First-principles data

Compound, Symmetry, Theory, Enthalpy of formation [eV atom⁻¹]
orthorhombic AgCoSi₂, "Pmn2₁, No. 31", PET-OMat-S (machine-learned potential), 0.02